{"formula": "Y6IrO12", "sg": "R-3", "xc": "DFT-r2SCAN", "phonon MFP at 50% of cumulative κL at 300 K from the Boltzmann transport equation with r2SCAN [nm]": 45.7, "proportion of heat-carrying phonon scattering due to four-phonon interactions in an r2SCAN BTE calculation at 300 K [%]": 6.8, "lattice heat conductivity over linear thermal expansivity (λ_lat/α) at 300 K with the r2SCAN functional [MW/m]": 0.68}